First-principles data

compound & system & method & remark & calculated harmonic O-H stretch frequency [cm⁻¹] & O-H bond length [Å] & H Bader charge [e] \\
\hline
interstitial H in amorphous InGaZnO4 & charge +1, as a hydroxyl whose O is bonded to Ga at 1.87 Å, In at 2.33 Å, with the next O 1.91 Å from H & r2SCAN & a learned potential made the glass; this method's wavenumbers just missed their lab check & 3445 & 0.981 & 0.62 \\